Within r²SCAN+rVV10 with HSE06 band edges, interstitial W in ordered In₀.₇₅Al₀.₂₅As (space group P4̄3m) (alloy with ordered site occupancies, growth conditions best suited to forming the defect, μ_W − μ_W(elemental) = 0 eV) (remark: a lower state may be missing; the defect may not keep this charge in a larger cell; an unsure finite-size correction; not checked against measurements) is found to have a formation energy E_f of the defect with charge +5 for a Fermi level at the top of the valence band of 3.80 eV. An isolated [100] nanowire with a diameter of 1.06 nm, made of RhSi (space group P2₁3) (32 atoms per unit cell, composition Rh₁₆Si₁₆) was studied in RPBE on rescaled r²SCAN geometries, where its DOS at E_F equals 0.330 states/(eV atom). Interstitial Cl in Ir (space group Fm3̄m) was studied in PBEsol (remark: not checked against measurements; may not be converged with the cell's size), where its formation energy above that of the most favorable Cl site equals 3.97 eV. Within r²SCAN, an H atom (neighbours In at 1.78 Å (which has 4 O), Ga at 1.88 Å (4 O); nearest O at 2.27 and 2.56 Å) at interstitial H (charge -1; as H on metal; nearest metals In at 1.8 Å, Ga at 1.9 Å, Ga at 2.5 Å, Ga at 2.8 Å and In at 3.8 Å) in amorphous InGaZnO₄ generated with a cooling rate of 3 K/ps (remark: such values missed their lab check, which had only other elements; a learned potential made the glass; usually not the lowest form at this charge; includes a lasting rearrangement of the glass) is found to have a C_Q(²H) of 0.059 MHz and an electric field gradient asymmetry parameter of 0.31. Within PBEsol, I-modified Rh(111) (adatom coverage 0.25 ML) (remark: the added element's arrangement is assumed) is found to have a workfunction of 4.2 eV. a t-HfO₂ (001) slab in vacuum (P42/nmc, 3 cation layers) (symmetry-restricted bare slab, Miller indices for a 3.6 × 3.6 × 5.2 Å cell) was studied in PBEsol on r²SCAN+rVV10 geometries (remark: not checked against measurements; keeps its phase only while its symmetry is held), where its E_surf (mean of both faces) equals 1.4 J m-2, its total energy relative to the bulk m-phase (P21/c) equals 873.9 meV per cation and its absolute value of the vacuum-level discontinuity across the film equals 0.00 eV. The reaction O-Hf(NEtMe)3* + iPrOH → O-Hf(NEtMe)2(OiPr)* + HNEtMe (co-reactant's ligand exchange; following O-H* + Hf(NEtMe)4 → O-Hf(NEtMe)3* + HNEtMe; the grafted Hf is bonded to one O and one OH of the surface) on silanol-terminated SiO₂(101) in the α-cristobalite structure, α_OH = 4.9 OH/nm² (single silanols only) (1.63 nm² supercell) was studied in r²SCAN+rVV10, where its Hf-O bond length of the newly formed bond in the product equals 1.95 Å and its H-O bond length of the newly formed bond in the product equals 0.98 Å. Within HSE06 on r²SCAN geometries, an O atom (bonded to 3 In and 1 Zn; 3.04 Å from the defect) at interstitial H (charge +1; as a hydroxyl; nearest metals In at 2.4 Å, In at 2.6 Å, Ga at 2.6 Å, Ga at 2.6 Å and Zn at 2.7 Å) in a-InGaZnO (In:Ga:Zn = 3:2:1) (remark: such values missed their lab check; a learned potential made the glass) is found to have a C_Q(¹⁷O) of 1.97 MHz. Within CCSD(T)//PBE0-D3(BJ), the gas-phase reaction Ir(EtCp)(chd) → Ir(CH3)(chd) + cyclo[C(CH2)CHCHCHCH] (chd: 1,3-cyclohexadiene) (remark: not checked against measurements) is found to have a heat of reaction, ΔH, at 298 K of 338.4 kJ/mol. Within r²SCAN + spin-orbit coupling + Boltzmann transport with a constant mean free path, Zr₂InN MAX phase (after r2SCAN structural relaxation) (remark: the same calculation in r2SCAN missed its lab check) is found to have an ordinary R_H at 295 K (H ∥ a, low-field limit, negative if electron-like) of -2.56 ×10⁻¹⁰ m³/C, a weak-field ordinary Hall constant at 295 K for a c-axis field (positive if hole-like) of -4.81 ×10⁻¹⁰ m³/C and a direction-averaged ordinary low-field Hall coefficient R_H at 295 K (negative for electrons) of -3.31 ×10⁻¹⁰ m³/C. Within LAK on r²SCAN geometries, an O atom (bonded to 1 In and 2 Ga; 2.94 Å from the defect) at an O vacancy (charge 0; the missing O was bonded to 1 In and 2 Ga; nearest metals Ga at 1.3 Å, Ga at 1.6 Å, In at 2.2 Å, In at 3.4 Å and Ga at 3.4 Å) in amorphous In-Ga-Zn oxide (In:Ga:Zn = 1:4:1) (remark: such values missed their lab check; a learned potential made the glass) is found to have a C_Q(¹⁷O) of 3.96 MHz. Within r²SCAN+rVV10//rev-vdW-DF2, the reaction Sc(acac)3(g) + 6 Al(CH3CH(CH2)CH3)3(g) → Al3Sc(s) + 3 Al(CH3CH(CH2)CH3)2(acac)(g) + 6 CH3CH(CH3)CH3(g) + 6 CH3C(CH2)CH3(g) (acac: acetylacetonate) (remark: this method missed its lab check, putting depositions too far uphill) is found to have an E_elec(products) − E_elec(reactants) of -2.02 eV, a reaction free energy at 200 °C with each gas at 1 bar of -7.77 eV, a reaction free energy at 300 °C with each gas at 1 bar of -8.91 eV and a reaction free energy at 400 °C with each gas at 1 bar of -10.02 eV. Ba-substituted m-phase Hf₀.₅Zr₀.₅O₂ (P21/c) with a Ba cation fraction of 6.25% and a compensating O-vacancy fraction of 3.12% (zero external stress, random alloy modelled by one Hf₁₅Zr₁₅Ba₂O₆₂ SQS) was studied in HSE06 on r²SCAN+rVV10 geometries (remark: not checked against measurements), where its ΔE relative to the polar Pca2_1 phase equals -34.6 meV per formula unit. the gas-phase reaction Ti(CH3)Cl3 → Ti(CH3)Cl2 + Cl was studied in PBE0-D3(BJ) (remark: not checked against measurements), where its heat of reaction, ΔH, at 298 K equals 405.6 kJ/mol and its molar reaction entropy at 298 K, 1 bar equals 151 J/(mol K). Within r²SCAN with semicore states, an O atom (bonded to 2 In and 2 Ga at 1.91 to 2.42 Å) in amorphous In-Ga oxide (In:Ga = 3:1) (defect-free, quenched sample 3) (remark: such values missed their lab check; a learned potential made the glass) is found to have a C_Q(¹⁷O) of -3.23 MHz. An O atom (neighbours In at 2.10 Å (which has 5 O), In at 2.19 Å (6 O), In at 2.27 Å (6 O), In at 2.33 Å (6 O)) in a-InGaZnO (In:Ga:Zn = 4:1:1) (defect-free quenched configuration #2, spectral broadening 1 eV, measured ZnO peak used as the energy calibration standard) was studied in LAK with a full core hole on r²SCAN geometries (remark: not checked against measurements; a learned potential made the glass), where its cross section at the 1st of 2 maxima in the O K-edge NEXAFS spectrum equals 1.10 Mb and its absolute height of the 2nd of 2 peaks in the oxygen K-edge absorption spectrum equals 0.68 Mb. Within LAK on r²SCAN geometries, P6_3mc ZnO with a substitutional Mo_Zn concentration of 8.8×10²⁰ cm⁻³ (2.08% of Zn sites) (periodic dopants in charge state q = 0, undoped lattice parameters from r2SCAN, w/o SOC) (remark: the same calculation in HSE06 missed its lab check) is found to have an optical effective mass of electrons m*_opt of 0.542 m0 and an unscreened Drude plasma energy of 2.12 eV. Within scalar-relativistic LDA, a free pair of neutral hydrogen and gold atoms (lowest state found, impact parameter b = 0, vs. E_cm) (remark: not checked against measurements) is found to have a classical turning point at 1000 eV of 0.2261 Å and a classical turning point at 3000 eV of 0.1319 Å. Within HSE06 on r²SCAN geometries, an In atom (bonded to 6 O at 2.11 to 2.41 Å) in a-InGaZnO (In:Ga:Zn = 1:2:1) (defect-free, melt-quenched sample 4) (remark: such values missed their lab check, which had only other elements; a learned potential made the glass) is found to have a ¹¹⁵In C_Q of 141 MHz. A vacancy of La in hexagonal La2O3 (space group P-3m1) (net spin 1 μB at charge 0 and 0 μB at charge -1, in a metastable form at charge -1) was studied in HISS (remark: the same atoms are lower as another defect; the host also self-traps holes; from an extrapolated curve; such barriers missed their lab check, and real ones can be far lower), where its classical h⁺ capture barrier (CCD curve crossing, q_initial = -1) equals 0.00 eV. Within ωB97X-D3(BJ), gaseous Ru(CO)3(PH3) (name: tricarbonyl(phosphine)ruthenium) is found to have a charge on the Ru atom from Hirshfeld population analysis (HPA) of 0.10 e, a minimum Hirshfeld charge on a single CO ligand of -0.13 e, a most positive Hirshfeld charge on a single CO ligand of -0.05 e and a net Hirshfeld charge of the phosphine fragment of 0.21 e. Within LAK on r²SCAN geometries, an O atom (bonded to 3 In at 2.09 to 2.17 Å) in amorphous indium-gallium oxide (2:1 In:Ga) (defect-free, melt-quenched sample 1) (remark: such values missed their lab check; a learned potential made the glass) is found to have a C_Q(¹⁷O) of 3.54 MHz. The reaction N-H* + Ru(tmm)(CO)3 → N-Ru(CO)3(tmm·H)* (Ru(tmm)(CO)3 = tricarbonyl(trimethylenemethane)ruthenium) at a full inhibitor layer of benzotriazole (bound by benzotriazole + NH2* → C6H4N3* + NH3; 3.4 per nm²), less one molecule per cell, on amorphous Si3N4 with 4.3 NH2 and 4.3 NH per nm² (1.16 nm² cell, gas at 10 Pa) was studied in transition-state theory on optB88-vdW//r²SCAN+rVV10 (remark: not checked against measurements; from a constrained structure, not a true saddle; its edge-sharing tetrahedra may be unusually reactive; one patch of a glass that a learned potential made; the product can fall back, so it assumes a further step that takes 1 s; the slab has a lower form; the true top may be higher; with estimated vibrations), where its log10(r_net / s⁻¹) per site at 150 °C, competing reactions neglected equals -16.2, its log10(r_net / s⁻¹) per site at 250 °C, competing reactions neglected equals -15.7 and its log10(r_net / s⁻¹) per site at 350 °C, competing reactions neglected equals -15.4. Within a collision-limit estimate on CCSD(T)//PBE0-D3(BJ), the gas-phase reaction AsMe2(SiH3) → AsMe2 + SiH3 (remark: not checked against measurements) is found to have a common logarithm of an upper bound on the high-pressure-limit rate constant in s⁻¹ at 200 °C of -10.9, a common logarithm of an upper bound on the high-pressure-limit rate constant in s⁻¹ at 300 °C of -5.8 and a common logarithm of an upper bound on the high-pressure-limit rate constant in s⁻¹ at 400 °C of -2.3.